Calculations on Ag2SnSeS2 (Cmc21, No. 36) with HSE06 yield a calculated VBM–CBM gap of 1.0 eV.
With HSE06, we obtain for Rb3Na2IrO6 (C2/m, No. 12) a calculated VBM–CBM gap of 0.9 eV.
Calculations on K2PdH4 (I4/mmm) with HSE06 yield a calculated VBM–CBM gap of 3.9 eV.
Calculations on K2F13 (P-1, No. 2) with HSE06 yield a calculated VBM–CBM gap of 3.9 eV.
Calculations on disodium hydrogen phosphate (P21, No. 4) with HSE06 yield a calculated VBM–CBM gap of 6.8 eV.
Calculations on AgIn2AsSe2 (I-4m2, No. 119) with HSE06 yield a calculated VBM–CBM gap of 0.5 eV.
With r2SCAN, we obtain for CsAs4F13 (I-4) a calculated VBM–CBM gap of 5.8 eV.
With HSE06, we obtain for Cs3HgZn2F9 (P-3m1, No. 164) a calculated VBM–CBM gap of 4.2 eV.